DFT-r2SCAN gives Zr₃RhSi₃Ge₂ in P6̄2m, no. 189 (remark: doubtful) an average DOS within approximately ±0.2 eV of the Fermi level of 0.471 states/eV per atom.
DFT-r2SCAN gives AuPd2Sn2Sb in R-3m (on the lattice of AuIn2Sn2Sb) (remark: doubtful) an average DOS within approximately ±0.2 eV of the Fermi level of 0.518 states/eV per atom.
DFT-PBEsol gives RhCu₃ in I4/mmm, no. 139 an average DOS within approximately ±0.2 eV of the Fermi level of 0.696 states/eV per atom, a mean Fermi velocity ⟨vF⟩ of 2.253 10⁵ m/s, a (ρλ)_avg over directions of 17.34 10⁻¹⁶ Ω m², a ρλ perpendicular to the c-axis of 14.28 10⁻¹⁶ Ω m² and a bulk resistivity × MFP, c direction of 30.38 10⁻¹⁶ Ω m².
DFT-r2SCAN gives Zr₂InN MAX phase ((0001) in-plane biaxial strain of +1.5%, no out-of-plane cell relaxation) an average DOS within approximately ±0.2 eV of the Fermi level of 0.426 states/eV per atom, a strain energy per atom of 7.780 meV/atom and a mean in-plane stress σ∥ (positive = tensile) of 4.561 GPa.
OFR2 gives ScNbSn in P4/nmm, no. 129 (at the lattice parameters of ScNbGe) an average DOS within approximately ±0.2 eV of the Fermi level of 0.925 states/eV per atom.
WC predicts that B19 VPt in Pmma (+4.5% uniaxial strain along [001]) has an average DOS within approximately ±0.2 eV of the Fermi level of 1.062 states/eV per atom and a mean Fermi velocity ⟨vF⟩ of 3.001 10⁵ m/s.
r²SCAN+D3(BJ)-ATM predicts that WTiSiN in Pmm2 has an average DOS within approximately ±0.2 eV of the Fermi level of 0.311 states/eV per atom, a mean Fermi velocity ⟨vF⟩ of 4.585 10⁵ m/s, a direction-averaged Drude plasma frequency of 3.974 eV and a (ρλ)_avg over directions of 16.23 10⁻¹⁶ Ω m².
vdW-DF-cx gives Cu₂VTeS₃ in Cm, no. 8 ((001)-plane biaxial strain: -0.75%) an average DOS within approximately ±0.2 eV of the Fermi level of 0.561 states/eV per atom, a strain energy per atom of 0.730 meV/atom and a mean in-plane stress σ∥ (positive = tensile) of -0.644 GPa.
DFT-HSE06 predicts that Ti₄AsN₂S in P6̄m2, no. 187 has an average DOS within approximately ±0.2 eV of the Fermi level of 0.238 states/eV per atom.
DFT-HSE06 gives Pt₄Au in I4/m, no. 87 (remark: doubtful: it relaxed to a cell whose proportions differ from the given one's by over 8%) an average DOS within approximately ±0.2 eV of the Fermi level of 0.577 states/eV per atom.
vdW-DF3-opt1 gives Ta2Cu in Fmmm an average DOS within approximately ±0.2 eV of the Fermi level of 0.704 states/eV per atom and a mean Fermi velocity ⟨vF⟩ of 4.754 10⁵ m/s.
r²SCAN+rVV10 predicts that MgScY in I4mm, no. 107 (remark: doubtful: the average over energy may be far from the value at the Fermi level itself, and can even change the other way) has an average DOS within approximately ±0.2 eV of the Fermi level of 1.356 states/eV per atom and a mean Fermi velocity ⟨vF⟩ of 1.979 10⁵ m/s.